Within DFT-r2SCAN, Ga$_{2}$AgAsSe$_{2}$ (I$\bar{4}$m2) is found to have an E$_{f}$ of -0.5 eV per atom. Within revTPSS, Cd$_{5}$S$_{2}$Se$_{2}$Te (R3m) (remark: doubtful: it includes the strain energy of another functional's geometry) is found to have an E$_{f}$ of -0.4 eV per atom. Within DFT-r2SCAN, In$_{2}$Mg$_{6}$N (Fm$\bar{3}$m) is found to have an E$_{f}$ of -0.3 eV per atom. Within rMS-RPBEl, La2InGa3Al4 (Amm2) is found to have an E$_{f}$ of -0.5 eV per atom. Within DFT-HSE06, Cd$_{2}$MgSTe$_{2}$ (P3m1) is found to have an E$_{f}$ of -0.8 eV per atom. Within MACE-MPA-0 (machine-learned potential), Ir3Si (P4/mmm) is found to have an E$_{f}$ of -0.2 eV per atom. Measurements on Ir3Si (I4/mcm) find a formation enthalpy of -36.7 kcal/mol, or -0.398 eV/atom (298 K). Ba2B2S5 (P1) was studied in DFT (LDA) (remark: doubtful: it includes the strain energy of another functional's geometry), where its E$_{f}$ equals -1.3 eV per atom. Within DFT-r2SCAN, LiAsSe2 (R3m) is found to have an E$_{f}$ of -0.5 eV per atom. VCa$_{3}$O$_{4}$ (Cmmm) was studied in DFT-PBEsol (remark: not the ground state), where its E$_{f}$ equals -2.6 eV per atom. In$_{2}$GaZnAu$_{4}$Sr$_{2}$ (C222) was studied in MACE-MPA-0 (machine-learned potential), where its E$_{f}$ equals -0.5 eV per atom. La3AuAl3Si2 (P-62m) was studied in PET-OMat-S (machine-learned potential), where its E$_{f}$ equals -0.6 eV per atom. GaRhRuHf (F$\bar{4}$3m) was studied in DFT (LDA), where its E$_{f}$ equals -0.8 eV per atom. Pt5Zn (P4/mmm) was studied in DFT (LDA) (remark: doubtful: it includes the strain energy of another functional's geometry), where its E$_{f}$ equals -0.2 eV per atom. Al$_{4}$NiRh$_{3}$ (P4/mmm) was studied in BEEF-vdW, where its E$_{f}$ equals -1.0 eV per atom. AlGa$_{3}$NAs$_{3}$ (Pm) was studied in DFT-r2SCAN, where its E$_{f}$ equals -0.4 eV per atom. Within r2SCAN+D3(BJ), Pt$_{2}$ZrS$_{5}$Se (P3m1) is found to have an E$_{f}$ of -1.0 eV per atom. Within DFT-r2SCAN, Ti$_{3}$P$_{4}$ (Pnma) is found to have an E$_{f}$ of -1.0 eV per atom. Within DFT (LDA), Al$_{4}$Ga$_{2}$NiY (P4/mmm) is found to have an E$_{f}$ of -0.5 eV per atom. BiIn2SbTe6 (Cm) was studied in r2SCAN+rVV10 (remark: doubtful: it includes the strain energy of another functional's geometry), where its E$_{f}$ equals -0.3 eV per atom. Within DFT-PBEsol, CaYAgIn (F-43m) is found to have an E$_{f}$ of -0.4 eV per atom. Within DFT-r2SCAN, CdK$_{2}$RbCsAs$_{2}$ (R3m) is found to have an E$_{f}$ of -0.5 eV per atom. Within DFT-r2SCAN, AgPdO$_{2}$ (Pmna) is found to have an E$_{f}$ of -0.4 eV per atom. Within DFT-HSE06, TlInPBi (Cc) is found to have an E$_{f}$ of 0.0 eV per atom. Cd$_{5}$LiPd$_{2}$ (Cmmm) was studied in vdW-DF3-opt1, where its E$_{f}$ equals -0.3 eV per atom.